formula; space group; system; functional; result
tetragonal As2HfTi2Zr; I4mm; pressurized to 10 GPa; DFT (LDA); N(E) within ~0.2 eV of E_F 0.493 states/eV per atom
hexagonal GeSc2Te; P6_3/mmc; +1.2% [11-20] uniaxial strain; DFT (r2SCAN); "N(E) within ~0.2 eV of E_F 0.157 states/eV per atom; strain-induced change in total energy 1.026 meV/atom; tension-positive uniaxial stress 1.201 GPa"
orthorhombic ordered YSb0.2As0.8; Immm; cell parameters taken from Sc5SbAs4; hybrid DFT (HSE06); N(E) within ~0.2 eV of E_F 0.096 states/eV per atom
trigonal CHfNbZn; P-3m1; -; HISS; N(E) within ~0.2 eV of E_F 0.370 states/eV per atom
orthorhombic Ta3W5; Pmm2; -; DFT (r2SCAN); N(E) within ~0.2 eV of E_F 0.763 states/eV per atom
cubic F6RbTc; Fm-3m; -; DFT (PBEsol); "N(E) within ~0.2 eV of E_F 2.070 states/eV per atom; G_Hill 4.28 GPa; VRH Young's modulus 11.52 GPa; c11 32.58 GPa; c12 2.64 GPa; c44 1.17 GPa"
ZnSnBi2; I-42d; +1.5% uniaxial strain along [001], other dimensions held; DFT (LDA); "N(E) within ~0.2 eV of E_F 0.122 states/eV per atom; strain-induced change in total energy 1.436 meV/atom; tension-positive uniaxial stress 0.914 GPa"
LaPt2Cd2; I4/mmm; -; DFT (PBEsol); "N(E) within ~0.2 eV of E_F 0.464 states/eV per atom; unscreened plasma energy averaged over polarisation directions 4.677 eV; ab-plane unscreened plasma frequency 4.469 eV; c-axis Drude plasma frequency 5.066 eV; directionally averaged resistivity–mean free path product 14.74 10⁻¹⁶ Ω m²; basal-plane resistivity scaling figure of merit (ρ_0λ) 15.96 10⁻¹⁶ Ω m²"